First-principles data

PBEsol gives SnGeSe3S in P1 a D_calc of 4.585 g/cc, a nearest-neighbor distance averaged over all atoms of 2.337 Å, a unit cell dimension a of 5.751 Å, a unit-cell parameter b of 5.839 Å, a lattice constant c of 6.393 Å and an average nearest-neighbor distance around S (CN = 2) of 2.336 Å.
PBEsol predicts that Hg3CaSr2 in P-3m1 has a D_calc of 7.859 g/cc, a nearest-neighbor distance averaged over all atoms of 3.297 Å, a unit cell dimension a of 5.461 Å, a lattice constant c of 6.683 Å, an average nearest-neighbor distance around Sr (CN = 8) of 3.349 Å and an average nearest-neighbor distance around Ca (CN = 8) of 3.333 Å.
PBEsol gives Au7Pd in Fm-3m a D_calc of 18.53 g/cc, a nearest-neighbor distance averaged over all atoms of 2.865 Å, a unit cell dimension a of 8.104 Å, an average nearest-neighbor distance around Au (CN = 12) of 2.865 Å and an average nearest-neighbor distance around Pd (CN = 12) of 2.865 Å.
PBE+D3(BJ) predicts that LiBi4Sb4InTe14 in P2/m has a D_calc of 7.120 g/cc, a nearest-neighbor distance averaged over all atoms of 3.004 Å, a unit cell dimension a of 7.468 Å, a unit-cell parameter b of 4.326 Å, a lattice constant c of 23.32 Å and a conventional-cell β of 90.13 degrees.
PBE predicts that Sn2SeS3 in R-3m has a D_calc of 4.506 g/cc, a nearest-neighbor distance averaged over all atoms of 2.628 Å, a unit cell dimension a of 7.612 Å, a lattice constant c of 18.18 Å, an average nearest-neighbor distance around S (CN = 3) of 2.610 Å and an average nearest-neighbor distance around Se (CN = 3) of 2.729 Å.
PBEsol predicts that In2Al2As3N in P3m1 has a D_calc of 4.930 g/cc, a nearest-neighbor distance averaged over all atoms of 2.311 Å, a unit cell dimension a of 3.954 Å, a lattice constant c of 25.99 Å, an average nearest-neighbor distance around N (CN = 4) of 2.213 Å and an average nearest-neighbor distance around As (CN = 4) of 2.511 Å.
PBE predicts that Al12Mo2WTi in P-1 has a D_calc of 5.057 g/cc, a nearest-neighbor distance averaged over all atoms of 2.674 Å, a unit cell dimension a of 4.996 Å, a unit-cell parameter b of 7.291 Å, a lattice constant c of 7.422 Å and an average nearest-neighbor distance around Ti (CN = 12) of 2.801 Å.
PBEsol predicts that InAl2YN4 in Pmmm has a D_calc of 5.768 g/cc, a nearest-neighbor distance averaged over all atoms of 2.222 Å, a unit cell dimension a of 3.181 Å, a unit-cell parameter b of 4.528 Å, a lattice constant c of 6.270 Å and an average nearest-neighbor distance around Y (CN = 6) of 2.263 Å.
r2SCAN gives WMoReO9 in P3m1 a D_calc of 6.207 g/cc, a nearest-neighbor distance averaged over all atoms of 1.875 Å, a unit cell dimension a of 5.360 Å, a lattice constant c of 6.558 Å, an average nearest-neighbor distance around W (CN = 6) of 1.906 Å and an average nearest-neighbor distance around Mo (CN = 6) of 1.903 Å.
PBE gives OsBeMn2Ti4 in P4/mmm a D_calc of 7.622 g/cc, a nearest-neighbor distance averaged over all atoms of 2.603 Å, an average nearest-neighbor distance around Os (CN = 8) of 2.614 Å and an average nearest-neighbor distance around Be (CN = 8) of 2.599 Å.
PBE predicts that MgZn3Si4N8 in R-3m has a D_calc of 5.277 g/cc, a nearest-neighbor distance averaged over all atoms of 1.995 Å, a unit cell dimension a of 5.687 Å, a lattice constant c of 14.99 Å, an average nearest-neighbor distance around Zn (CN = 6) of 2.213 Å and an average nearest-neighbor distance around Mg (CN = 6) of 2.209 Å.
PBE predicts that Ba2SO5 in C2/m has a D_calc of 4.294 g/cc, a nearest-neighbor distance averaged over all atoms of 1.859 Å, a unit cell dimension a of 14.56 Å, a unit-cell parameter b of 5.945 Å, a lattice constant c of 7.648 Å and a conventional-cell β of 115.4 degrees.
PBEsol gives YFeCoB2 in I-4m2 a D_calc of 6.401 g/cc, a nearest-neighbor distance averaged over all atoms of 2.159 Å, an average nearest-neighbor distance around Co (CN = 4) of 1.973 Å and an average nearest-neighbor distance around Fe (CN = 4) of 1.973 Å.
PBEsol predicts that NbTaSc2O8 in P2 has a D_calc of 5.883 g/cc, a nearest-neighbor distance averaged over all atoms of 1.948 Å, a unit cell dimension a of 4.808 Å, a unit-cell parameter b of 5.673 Å, a lattice constant c of 5.091 Å and a conventional-cell β of 91.30 degrees.
PBEsol gives Ga3AlIn8P12 in P1 a D_calc of 4.486 g/cc, a nearest-neighbor distance averaged over all atoms of 2.436 Å, a unit cell dimension a of 8.096 Å, a unit-cell parameter b of 8.113 Å, a lattice constant c of 10.71 Å and an average nearest-neighbor distance around Ga (CN = 4) of 2.389 Å.
PBEsol predicts that SnGeSi2O8 in C2 has a D_calc of 3.386 g/cc, a nearest-neighbor distance averaged over all atoms of 1.666 Å, a unit cell dimension a of 7.136 Å, a unit-cell parameter b of 7.121 Å, a lattice constant c of 7.248 Å and a conventional-cell β of 90.00 degrees.
r2SCAN predicts that Pd4La2AsP3 in Amm2 has a D_calc of 7.975 g/cc, a nearest-neighbor distance averaged over all atoms of 2.553 Å, a unit cell dimension a of 6.021 Å, a unit-cell parameter b of 5.999 Å, a lattice constant c of 10.04 Å and an average nearest-neighbor distance around As (CN = 5) of 2.578 Å.
PBE predicts that Ru2CaBaO6 in Fm-3m has a D_calc of 6.261 g/cc, a nearest-neighbor distance averaged over all atoms of 2.155 Å, a unit cell dimension a of 7.961 Å, an average nearest-neighbor distance around Ba (CN = 12) of 2.814 Å and an average nearest-neighbor distance around Ca (CN = 12) of 2.814 Å.
r2SCAN gives SnZrGe4Si2O16 in Cm a D_calc of 5.791 g/cc, a nearest-neighbor distance averaged over all atoms of 1.863 Å, a unit cell dimension a of 8.904 Å, a unit-cell parameter b of 5.824 Å, a lattice constant c of 9.992 Å and a conventional-cell β of 115.9 degrees.
PBE gives YSc3AlN5 in Imm2 a D_calc of 4.575 g/cc, a nearest-neighbor distance averaged over all atoms of 2.203 Å, a unit cell dimension a of 3.175 Å, a unit-cell parameter b of 4.606 Å, a lattice constant c of 15.93 Å and an average nearest-neighbor distance around Sc (CN = 6) of 2.268 Å.
PBEsol predicts that GaAlIn4As2Sb4 in Cm has a D_calc of 5.436 g/cc, a nearest-neighbor distance averaged over all atoms of 2.613 Å, a unit cell dimension a of 7.633 Å, a unit-cell parameter b of 13.28 Å, a lattice constant c of 7.636 Å and a conventional-cell β of 109.7 degrees.
PBEsol predicts that Zr2Hf4LuY in Pmm2 has a D_calc of 10.38 g/cc, a nearest-neighbor distance averaged over all atoms of 3.125 Å, an average nearest-neighbor distance around Lu (CN = 12) of 3.237 Å and an average nearest-neighbor distance around Y (CN = 12) of 3.244 Å.
PBEsol predicts that HfFePb in P-62m has a D_calc of 13.29 g/cc, a nearest-neighbor distance averaged over all atoms of 2.670 Å, a unit cell dimension a of 6.489 Å, a lattice constant c of 4.539 Å and an average nearest-neighbor distance around Pb (CN = 9) of 2.842 Å.
PBEsol predicts that Ir3Co in Pm-3m has a D_calc of 20.03 g/cc, a nearest-neighbor distance averaged over all atoms of 2.651 Å, a unit cell dimension a of 3.749 Å, an average nearest-neighbor distance around Ir (CN = 12) of 2.651 Å and an average nearest-neighbor distance around Co (CN = 12) of 2.651 Å.
PBE gives Al2In3P5 in Imm2 a D_calc of 3.828 g/cc, a nearest-neighbor distance averaged over all atoms of 2.450 Å, a unit cell dimension a of 4.077 Å, a unit-cell parameter b of 20.44 Å, a lattice constant c of 5.760 Å and an average nearest-neighbor distance around P (CN = 4) of 2.501 Å.
r2SCAN predicts that La2B4O8BrCl in P1 has a D_calc of 4.239 g/cc, a nearest-neighbor distance averaged over all atoms of 1.679 Å, a unit cell dimension a of 4.242 Å, a unit-cell parameter b of 6.640 Å, a lattice constant c of 8.334 Å and an average nearest-neighbor distance for chlorine atoms of 2.932 Å.
PBE predicts that Si3GeN4O2 in P1 has a D_calc of 3.216 g/cc, a nearest-neighbor distance averaged over all atoms of 1.692 Å, a unit cell dimension a of 4.961 Å, a unit-cell parameter b of 5.332 Å, a lattice constant c of 5.345 Å and an average nearest-neighbor distance around Ge (CN = 4) of 1.824 Å.
PBEsol gives Pd2SiGe in Pmc2_1 a D_calc of 8.569 g/cc, a nearest-neighbor distance averaged over all atoms of 2.452 Å, a unit cell dimension a of 3.518 Å, a unit-cell parameter b of 6.146 Å, a lattice constant c of 5.621 Å and an average nearest-neighbor distance around Si (CN = 8) of 2.610 Å.
PBEsol predicts that Mg4SnGeO4Se4 in Cm has a D_calc of 3.841 g/cc, a nearest-neighbor distance averaged over all atoms of 2.062 Å, a unit cell dimension a of 10.87 Å, a unit-cell parameter b of 9.140 Å, a lattice constant c of 5.819 Å and a conventional-cell β of 91.60 degrees.
r2SCAN gives Mg3Se2S in Cmc2_1 a D_calc of 2.920 g/cc, a nearest-neighbor distance averaged over all atoms of 2.491 Å, a unit cell dimension a of 12.46 Å, a unit-cell parameter b of 7.185 Å, a lattice constant c of 6.680 Å and an average nearest-neighbor distance around Mg (CN = 4) of 2.531 Å.
PBEsol gives In10SbP3As6 in P1 a D_calc of 5.383 g/cc, a nearest-neighbor distance averaged over all atoms of 2.597 Å, a unit cell dimension a of 6.087 Å, a unit-cell parameter b of 9.581 Å, a lattice constant c of 9.585 Å and an average nearest-neighbor distance around P (CN = 4) of 2.565 Å.
r2SCAN predicts that Si3Ge5 in P-43m has a D_calc of 4.258 g/cc, a nearest-neighbor distance averaged over all atoms of 2.415 Å, a unit cell dimension a of 5.588 Å, an average nearest-neighbor distance around Si (CN = 4) of 2.411 Å and an average nearest-neighbor distance around Ge (CN = 4) of 2.425 Å.